Simulation summary

crystal & system & theory & shortest adsorbate-to-substrate O–Rh bond distance [Å] & O-O bond length of the adsorbed species [Å] \\
\hline
CO-precovered Rh(111) (9.9 CO per nm²) with adsorbed O$_{2}$ & supercell area of 1.01 nm² & rev-vdW-DF2 & 1.97 & 1.40 \\